| compound | system | functional | remark | result |
|---|---|---|---|---|
| Si(100)-(2×1), with one H on each dimer atom | etch step (*Si)2(*SiH)Si(OH) + H2O(g) + H2O(g) → (*Si)(*SiH)Si(OH)2 + *SiH + H2O(g) (H2O breaking the Si-Si back bond, with a second H2O as the proton's relay), 1.18 nm² cell | ωB97M-V//r²SCAN+rVV10 | r2SCAN+rVV10 missed its lab check on barriers | activation barrier (from the adsorbed state) 1.89 eV; transition-state energy (relative to the separated reactants) 0.96 eV; reverse barrier (from the adsorbed products) 1.79 eV |
| a-SiO2 with an OH site density of 4.1 sites/nm² | reaction C5H13O3Si* + H* → C5H14O3Si at a full inhibitor layer of trimethoxy(propyl)silane (bound by Si(nPr)(OMe)3 + H* → SiC5H13O2* + CH4O; 2.8 per nm²), simulation cell cross-section 1.45 nm² | optB88-vdW//r²SCAN+rVV10 | r2SCAN+rVV10 missed its lab check on layers' densities and losses; a higher saddle may lie on the way; one patch of a glass that a learned potential made; the slab has a lower form | activation barrier 3.46 eV |
| Cl-covered Si(001)-2×1 | reaction GeH4(g) + Cl* → H* + GeH3Cl(g) (exchange with a surface group; the two bonds swap partners) at a surface Ge atom next to Ge, 2.36 nm² cell | r²SCAN+rVV10 | not checked against measurements | activation barrier (from the adsorbed state) 1.41 eV; transition-state energy (relative to the separated reactants) 1.27 eV; reverse barrier (from the adsorbed products) 1.22 eV; overall barrier (largest rise from any state to a later one, desorption included) 1.41 eV |